{"compound": "Zr5InGa2", "space_group": "No. 140", "method": "DFT (r2SCAN)", "N(EF) [per eV per atom]": 0.66}